Calculations on a VCsI3(10-10) slab (space group No. 194) (6.9 Å film) with PBEsol+U (remark: not the ground state; doubtful: it includes the strain energy of another functional's geometry) yield a surface energy per unit area of 0.07 J/m^2.
With OFR2, we obtain for Ge-site Ni (site 2 of 2) in C40 tantalum digermanide (5.56% Ni) an electronic density of states near the Fermi level (within about 0.4 eV) of 0.342 states/eV per atom.
With PET-OMat-S (machine-learned potential), we obtain for Co-site Ni (next to 8 Si) in Co3VSi5 (space group No. 119) (1 in 12) a substitutional energy of -0.15 eV.
With hybrid DFT (HSE06), we obtain for an InCd2NaS4(1 0 0) slab (space group No. 121) (6.0 Å film) an E_vac − E_VBM of 6.28 eV.
With BLYP, we obtain for a neutral native Al interstitial in Al4In2P5Sb (space group No. 156) (36-atom cell, from the pure elements) (remark: doubtful: it includes the strain energy of another functional's geometry) an energy of formation of 3.44 eV.
With r²SCAN+D3(BJ), we obtain for O-site N (site 4 of 4) in monazite-type calcium selenate (1 in 16) a substitutional energy of 4.73 eV.
Calculations on Zn3SnSe4 (space group I-42m) with SCAN+rVV10 yield a calculated band-gap energy of 0.79 eV.
Calculations on a neutral Hg vacancy (site 2 of 6) in Hg6SSe5 (space group Cm) (24-atom cell) with hybrid DFT (HSE06) yield a calculated widest DOS gap near the Fermi level E_F of 0.319 eV and a calculated HOMO-LUMO gap of 0.000 eV.
With DFT (LDA), we obtain for the (100) surface of SrTeF6 (space group C2/m) (8.9 Å film) (remark: doubtful: it includes the strain energy of another functional's geometry) a surface energy per unit area of 0.40 J/m^2.
Calculations on an Ag3Te2(0 0 1) slab (space group No. 113) (20.5 Å film) with HSE12 yield a work function of 5.50 eV.
Calculations on a neutral As vacancy (6-fold site) in CdCa2As2 (space group No. 36) (30-atom cell, from the pure elements) with rev-vdW-DF2 (remark: doubtful: it includes the strain energy of another functional's geometry) yield an energy of formation of 2.27 eV.
Calculations on a neutral P vacancy (site 3 of 8) in Al4GaIn3P8 (space group No. 6) (32-atom cell, from the pure elements) with DFT (r2SCAN) (remark: doubtful) yield an energy of formation of 3.45 eV.
With DFT (PBEsol), we obtain for TaNb2As (space group I-4) an average volume per atom of 16.9 Å³/atom.
Calculations on O-site N in YbRbO2 (space group No. 166) (1 in 14) with DFT (PBEsol) yield a substitutional energy of 4.80 eV.
With DFT (r2SCAN), we obtain for the (010) surface of SrCa2Au (space group Pnma) (9.9 Å film) a work function of 2.70 eV.
Calculations on the (0 1 0) face of sanguite (potassium copper trichloride) (13.7 Å film) with DFT (PBEsol) (remark: not the ground state) yield a CBM depth below vacuum of 5.00 eV.